DFT results

Al(Me-amd)I2 adsorbed on Al-terminated θ-CuAl2(001) (Me-amd: N,N'-dimethylacetamidinate) was studied in r²SCAN+rVV10//rev-vdW-DF2 (remark: the same calculation in rev-vdW-DF2 missed its lab check), where its adsorption energy (negative values indicate binding) equals -2.31 eV and its formation energy with Al(s), CH4(g), NH3(g), HI(g) and H2(g) as reference species equals -0.69 eV. the gas-phase dissociative electron attachment e⁻ + AsHI → AsH⁻ + I was studied in ωB97M-V//ωB97X-D3(BJ) (remark: not checked against measurements), where its thermochemical threshold at 0 K equals 0.93 eV. Interstitial nitrogen in 3C-carborundum (3C polytype, charge +2, spin 1/2, about C2v symmetry, nucleus: N with 1 C at 1.26 Å and 2 Si at 1.85 Å, part of the defect and with the most spin) was studied in PBEsol on HSE06 geometries, where its ¹⁴N isotropic hyperfine coupling constant equals 11.2 MHz, its ¹⁴N anisotropic hyperfine constant b (A∥ = a + 2b) equals 22.9 MHz, its CQ(¹⁴N) equals 2.09 MHz and its Voronoi atomic spin population ρ equals 0.413 electrons. Within r2SCAN, a Ga atom (bonded to 5 O; 2.95 Å from the defect) at interstitial H (charge -1; as a hydroxyl; nearest metals Ga at 2.4 Å, Ga at 2.4 Å, Ga at 2.8 Å, Ga at 3.0 Å and Ga at 3.3 Å) in amorphous Ga2O3 (remark: such values missed their lab check; a learned potential made the glass; metals trap two of the electrons, and in HSE06 such forms are almost never as stable as charge +1; includes a lasting rearrangement of the glass) is found to have a NQCC C_Q for Ga-71 of 20.9 MHz and an asymmetry ηQ of the quadrupole coupling tensor of 0.34. Interstitial O at the I2 stacking fault on (0001) in Ti (P63/mmc) was studied in RPBE on r²SCAN geometries (remark: not checked against measurements; the reference site may not be converged), where its segregation energy at the lowest-energy site in the fault (negative = bound) equals -0.086 eV. EtOH adsorbed on α-cristobalite SiO2(101) with 2.4 OSiMe3 and 2.4 OH per nm² (coverage 0.61 per nm², intact) was studied in r²SCAN+rVV10 (remark: one of several forms of this termination), where its surface deformation energy equals 0.14 eV, its adsorbate deformation energy equals 0.02 eV, its interaction energy of the deformed adsorbate and surface equals -0.97 eV and its change in nonlocal dispersion energy on adsorption equals -0.29 eV. An O atom (bonded to 1 In and 2 Ga; 2.67 Å from the defect) at an O vacancy holding two H (charge +2; as one H on metal and a hydroxyl; the missing O was bonded to 1 In and 2 Ga; nearest metals Ga at 1.8 Å, Ga at 1.9 Å, In at 2.4 Å, Ga at 3.4 Å and In at 3.8 Å) in In-Ga-O in the amorphous phase (In:Ga at. ratio 1:1) was studied in HSE06 on r²SCAN geometries (remark: such values missed their lab check; a learned potential made the glass), where its ¹⁷O quadrupole coupling C_Q (eQV_zz/h) equals 6.16 MHz. An H atom (neighbours Zn at 1.70 Å (which has 4 O), Zn at 1.83 Å (5 O); nearest O at 2.48 and 2.57 Å) at interstitial H (charge 0; as H on metal; nearest metals Zn at 1.7 Å, Zn at 1.8 Å, Ga at 2.9 Å, Zn at 3.4 Å and Zn at 3.5 Å) in melt-quenched amorphous InGaZnO4 (quench rate 3 K/ps) was studied in LAK on r²SCAN geometries (remark: a learned potential made the glass; this form is never the stable one in HSE06), where its s-orbital spin population in the atom's PAW sphere equals 0.172 electrons. the gas-phase dissociative electron attachment e⁻ + ZrCp2Cl2 → ZrCp2Cl + Cl⁻ was studied in r²SCAN-D4//ωB97X-D3(BJ) (remark: not checked against measurements), where its thermochemical threshold at 0 K equals 0.80 eV. gaseous TaF5(AsH3)⁺ (doublet, in loosely held pieces, cation of: (arsine)pentafluorotantalum) was studied in ωB97X-D3(BJ), where its charge on the Ta atom from Hirshfeld population analysis (HPA) equals 1.09 e, its lowest net atomic charge on F from Hirshfeld population analysis equals -0.22 e, its maximum F partial atomic charge (Hirshfeld) equals -0.17 e, its Hirshfeld spin population ρ_spin(Ta) equals 0.01, its lowest Hirshfeld spin population among the fluorine atoms equals 0.00 and its highest Hirshfeld spin population among the fluorine atoms equals 0.07. Within ωB97X-D3(BJ), the transition state of the gas-phase reaction RuCp2 + Si(OH)4 → Ru(OSi(OH)3)Cp + CpH (singlet path; second reactant: a molecular model of a silanol, in a model with no Si-H; surface modeled: silica) is found to have an abs(ν_imag) of 1244 cm⁻¹ and a Hirshfeld charge of the first reactant fragment of 0.23 e. Within PBEsol on HSE06 geometries, the vacancy-carbon pair (V_Al–C_Al) in alpha-aluminum(III) oxide (charge +1, spin 3/2, about C1 symmetry, nucleus: O with 4 Al at 1.86 to 2.04 Å, 6.26 Å from the atom with the most spin) (remark: a state with opposed spins is lower; the ground state is unsure) is found to have a Fermi contact hyperfine coupling a_iso of ¹⁷O of -5.66 MHz, an A_dip(¹⁷O) (A∥ = A_iso + 2A_dip) of -7.55 MHz, a ¹⁷O NQCC of 3.00 MHz and a Voronoi atomic spin population ρ of 0.138 electrons.